Calculated properties

Q: What does r2SCAN0 give for MnAl7F24 [P-1]?
A: The enthalpy of formation is -3.9 eV atom⁻¹.

Q: What does r2SCAN meta-GGA give for cubic Hf<sub>3</sub>ReOs<sub>2</sub>N [Fd-3m, cubic]?
A: The enthalpy of formation is -0.9 eV atom⁻¹.

Task: estimate the r2SCAN+rVV10 result for Li3Ga4Se8 [P-4].
Answer: enthalpy of formation -0.9 eV atom⁻¹

Task: estimate the r2SCAN meta-GGA result for GdY2In3O9 [P63cm].
Answer: enthalpy of formation -2.8 eV atom⁻¹

Task: estimate the r2SCAN meta-GGA result for cubic PdPtGa<sub>2</sub> [Fm-3m, cubic].
Answer: enthalpy of formation -0.6 eV atom⁻¹

Q: What does r2SCAN+rVV10 give for tetragonal Ga<sub>4</sub>AlN<sub>5</sub> [P-4m2, tetragonal]?
A: The enthalpy of formation is -0.9 eV atom⁻¹.

Q: What does r2SCAN meta-GGA give for hexagonal Zn<sub>3</sub>(BO<sub>3</sub>)F<sub>3</sub> [P6<sub>3</sub>/m, hexagonal]?
A: The enthalpy of formation is -2.3 eV atom⁻¹.

Task: estimate the r2SCAN+U result for monoclinic Ti<sub>19</sub>V<sub>4</sub>O<sub>48</sub> [C2/m, monoclinic].
Answer: enthalpy of formation -3.1 eV atom⁻¹

Q: What does r2SCAN+rVV10 give for orthorhombic SrLaInSeS<sub>3</sub> [Pnma, orthorhombic]?
A: The enthalpy of formation is -1.9 eV atom⁻¹.

Q: What does r2SCAN+rVV10 give for Bi2NiO4 [P21/c]?
A: The enthalpy of formation is -1.3 eV atom⁻¹.

Task: estimate the r2SCAN meta-GGA result for Zr3MnPd12 [P4/mmm].
Answer: enthalpy of formation -0.7 eV atom⁻¹

Task: estimate the DFT (PBEsol) result for orthorhombic CsPt<sub>5</sub>SnTe<sub>2</sub> [Cmmm, orthorhombic].
Answer: enthalpy of formation -0.4 eV atom⁻¹

Q: What does r2SCAN meta-GGA give for LiBaPd [P4/nmm]?
A: The enthalpy of formation is -0.4 eV atom⁻¹.

Q: What does r2SCAN meta-GGA give for hexagonal Co<sub>2</sub>Ir<sub>3</sub>Zn<sub>3</sub> [P-6m2, hexagonal]?
A: The enthalpy of formation is 0.0 eV atom⁻¹.

Task: estimate the r2SCAN meta-GGA result for Ti4Fe9Ga3 [Pm-3m].
Answer: enthalpy of formation -0.2 eV atom⁻¹

Q: What does HSE06 hybrid DFT give for tetragonal Zn<sub>5</sub>Al<sub>18</sub>O<sub>32</sub> [P-42m, tetragonal]?
A: The enthalpy of formation is -2.9 eV atom⁻¹.